First-principles data

compound	space group	method	result
SrMnIn4	Cmcm	DFT (r2SCAN)	Mn magnetic moment 3.94 μB
C$_{20}$H$_{26}$CoF$_{8}$N$_{4}$O$_{10}$	P$\bar{1}$, no. 2	r²SCAN+rVV10	Co magnetic moment 2.60 μB
C16H24MnN6O10S4	P-1	r²SCAN+rVV10	Mn magnetic moment 4.23 μB
CeFe4Al8	I4/mmm, No. 139	DFT (r2SCAN)	Ce magnetic moment 0.29 μB
Co2PuCl8	P-1	r²SCAN+U+rVV10	Pu magnetic moment 3.90 μB
MnPa4O10	I4/m	DFT (r2SCAN)	Mn magnetic moment 4.40 μB; Pa magnetic moment -0.37 μB
Y$_{6}$Pd$_{2}$O	P2$_{1}$/c, no. 14	DFT (r2SCAN)	Pd magnetic moment 0.03 μB
CsMnPuF$_{6}$	P312, no. 149	r²SCAN+U	Mn magnetic moment 4.27 μB; Pu magnetic moment -4.38 μB; F magnetic moment 0.03 μB
MgCrPuO6	P-31c, No. 163	r²SCAN+U	Cr magnetic moment 2.11 μB; Pu magnetic moment 2.11 μB; O magnetic moment -0.17 μB
Cu$_{2}$PuBr$_{8}$	C2/m, no. 12	r²SCAN+U+rVV10	Cu magnetic moment -0.04 μB; Pu magnetic moment 4.09 μB
Ac$_{6}$PuO$_{12}$	R$\bar{3}$, no. 148	DFT (r2SCAN)	Pu magnetic moment 2.12 μB
Ti$_{2}$NbCo	P4/mmm, no. 123	DFT (r2SCAN)	Ti magnetic moment -0.11 μB; Nb magnetic moment -0.04 μB; Co magnetic moment 1.34 μB
CoGaCrO$_{4}$	P4$_{1}$22, no. 91	r²SCAN+U	Co magnetic moment 2.51 μB; Cr magnetic moment -2.45 μB
KCoScF$_{6}$	P312, no. 149	r²SCAN+U	Co magnetic moment 2.65 μB
SrCuOSe	P6$_{3}$mc, no. 186	DFT (r2SCAN)	Cu magnetic moment 0.26 μB; O magnetic moment 0.11 μB; Se magnetic moment 0.09 μB
Y2Sc2Si2N	I4/mmm	DFT (r2SCAN)	Y magnetic moment 0.09 μB; Sc magnetic moment 0.06 μB